Simulation summary

crystal & symmetry & functional & R(450 nm) [%] & R(550 nm) [%] & R(633 nm) [%] & R(650 nm) [%] \\
\hline
Sc2NiCu3 & R-3m & r2SCAN & 53 & 56 & 57 & 58 \\
ZrRh6Ga5 & Cmmm & r2SCAN & 48 & 47 & 47 & 47 \\